First-principles data

interstitial Au in a-SiN:H with 20 at.% H, Fermi level at mid-gap by DFT (r2SCAN) (remark: not checked against measurements; the glass is a bond-switching model; no lower charge was tried) → most stable charge state -1 e
Zn on Al's site near the interface of amorphous Al2O3 on amorphous InGaZn4O7, 1.9 Å into the amorphous Al2O3 from interface 2, at a site bonded to 5 O by HISS (remark: one site in one model; shallow levels aren't counted) → stable charge state at the VBM of amorphous InGaZn4O7 1 e, stable defect charge for the Fermi level at the bottom of the conduction band of amorphous InGaZn4O7 -1 e
amorphous Ga-Zn oxide (Ga:Zn = 2:1), Ga atom (neighbours O at 1.85, 1.91, 1.96 and 2.14 Å; nearest metal Ga at 2.79 Å; 1.73 Å from the defect) with the most spin in its sphere at an O vacancy (charge +1; the missing O was bonded to 2 Ga and 1 Zn; nearest metals Ga at 1.7 Å, Zn at 2.3 Å, Ga at 3.1 Å, Ga at 3.3 Å and Ga at 3.4 Å) by LAK on r²SCAN geometries (remark: a learned potential made the glass; it may ionize in a larger cell; this form is never the stable one in HSE06) → integrated s spin density within the atom's PAW sphere 0.148 electrons, p-electron spin moment of the atom within its PAW sphere 0.094 electrons, local d spin magnetization in the PAW sphere 0.005 electrons
gaseous TiBr2, name: titanium dibromide by G0W0@ωB97X-D3(BJ)//ωB97X-D3(BJ) (remark: not checked against measurements) → binding energy of occupied level 7, counted from the highest, with levels of like energy grouped 12.7 eV, binding energy of occupied level 8, counted from the highest, with levels of like energy grouped 23.4 eV
amorphous InZnO_x (In/Zn = 1/5), In atom (with a share of the trapped electrons; neighbours O at 2.17, 2.17, 2.22 and 2.32 Å; nearest metal Zn at 2.74 Å; 2.77 Å from the defect) at interstitial H (charge -1; as a hydroxyl; nearest metals Zn at 2.4 Å, Zn at 2.5 Å, Zn at 2.7 Å, Zn at 2.8 Å and In at 2.8 Å) by HSE06 ΔSCF on r²SCAN geometries (remark: not checked against measurements; a learned potential made the glass; it may ionize in a larger cell; metals trap two of the electrons, and in HSE06 such forms are almost never as stable as charge +1; includes a lasting rearrangement of the glass; without the cell's charged background, about 0.2 eV higher per unit of positive charge) → ΔBE(In 3d) relative to the In mean in the defect-free film -0.73 eV
initially clean anatase TiO2(001) after adsorption of 10.9 HBr/nm², removal of one surface atom as H2O(g), 1.28 nm² cell by r²SCAN+rVV10 (remark: not checked against measurements; a lower structure may exist; a rebuilt layer, which a real surface needn't reach; an upper bound; the starting surface has a lower form) → energy required for removal at the least strongly held site found, any ligands being taken from the surface 0.87 eV
amorphous oxide with a metal composition of In:Ga:Zn = 2:1:3, In atom (bonded to 5 O; 2.80 Å from the defect) at an O vacancy holding two H (charge 0; as two H on metals; the missing O was bonded to 4 In; nearest metals In at 2.2 Å, In at 2.3 Å, In at 2.4 Å, In at 2.8 Å and Zn at 3.0 Å) by DFT (r2SCAN) (remark: such values missed their lab check, which had only other elements; a learned potential made the glass; the sign means little, as η is near 1) → ¹¹⁵In quadrupolar coupling constant C_Q -347 MHz, asymmetry parameter of the nuclear quadrupole interaction 0.91
O-covered Ir(111) (0.25 ML, fcc sites, 2×2), Si atom (bonded to 2 C and 2 Cl) of intact adsorbed SiMe2Cl2, coverage 0.98 per nm² by PBEsol ΔSCF on r²SCAN+rVV10 geometries (remark: not checked against measurements; at best metastable, as a reacted form is lower) → core-level Si 2p3/2 binding-energy shift (relative to Si bonded to 2 C and 2 Cl in gaseous SiMe2Cl2, after adding the adsorbate-free surface's work function) -0.71 eV